DFT results

Q: What does DD-PBE0 on HSE06 geometries give for the carbon-beryllium pair (C_N–Be_Al) in wurtzite aluminium nitride (charge +1, spin 1/2, about Cs symmetry, nucleus: Al with 3 N at 1.85 to 1.91 Å and 1 C at 2.23 Å, 2.23 Å from the atom with the most spin, mean of 2 alike) (remark: this charge is never the stable one; the isotropic part lacks core polarization)?
A: The a_iso(²⁷Al) is 55.9 MHz and the axial part b of the aluminum-27 hyperfine interaction (A∥ = A_iso + 2b) is 10.3 MHz.